First-principles data

When Sc- and V-codoped o-HfO<sub>2</sub> (Pca2₁), Sc at 6.25% and V at 6.25% of the cation sublattice (fully relaxed Hf<sub>28</sub>Sc<sub>2</sub>V<sub>2</sub>O<sub>64</sub> supercell, one special quasi-random structure) is calculated with HSE06 on r2SCAN+rVV10 geometries (remark: not checked against measurements), the calculated energy gap (counting any defect levels) is 3.1 eV. When polar orthorhombic (Pca21) ZrO2 with Al on 12.5% of the cation sites and compensating vacancies on 3.12% of the O sites (clamped to the polar phase's (111) plane at 0% biaxial strain, in its own lowest orientation, one quasi-random Zr28Al4O62 cell) is calculated with HSE06 on r2SCAN+rVV10 geometries (remark: not checked against measurements; the best-oriented polar phase is strongly distorted), the calculated energy gap (counting any defect levels) is 5.3 eV. When antipolar orthorhombic Pbca Hf<sub>0.5</sub>Zr<sub>0.5</sub>O<sub>2</sub> with a barium cation fraction of 3.12% and a compensating oxygen-vacancy concentration of 1.56% of O sites (polar-phase (001) in-plane lattice, ε<sub>∥</sub> = 0%, this phase in its lowest-energy epitaxial orientation, single quasirandom Zr<sub>16</sub>Hf<sub>15</sub>BaO<sub>63</sub> supercell) is calculated with DFT (PBEsol) (remark: not checked against measurements), the calculated energy gap (counting any defect levels) is 3.9 eV. When antipolar orthorhombic Pbca Hf<sub>0.5</sub>Zr<sub>0.5</sub>O<sub>2</sub> with a zinc cation fraction of 3.12% and a compensating oxygen-vacancy concentration of 1.56% of O sites (polar-phase (111) in-plane lattice, ε<sub>∥</sub> = 0%, this phase in its lowest-energy epitaxial orientation, single quasirandom Zr<sub>16</sub>Hf<sub>15</sub>ZnO<sub>63</sub> supercell) is calculated with r2SCAN+rVV10 (remark: not checked against measurements), the calculated energy gap (counting any defect levels) is 4.1 eV. When a coherent, periodic (111) multilayer of perovskite-phase CaTiO<sub>3</sub> and CaZrO<sub>3</sub> (periodic 3/1 stack of cation planes, vanishing stress tensor, sp. gr. P21/c) is calculated with DD-PBE0 on r2SCAN+rVV10 geometries (remark: not checked against measurements), the calculated energy gap is 4.2 eV.